Simulation summary

- Cl/Si(100)-(2×1) (two Cl per dimer, one on each atom), one impact of a neutral 25 eV Kr atom, incident along the normal, aimed at a point 0.1 Å from the highest Si atom, on a line that passes 0.75 Å from Cl 1.9 Å above the top and 0.10 Å from Si at the top, slab at 0 K: r²SCAN (remark: not checked against measurements; one trajectory, not a mean) net impact-induced energy change after slab relaxation, counting departed species at rest and taking the unimpacted slab plus free projectile as zero 5.13 eV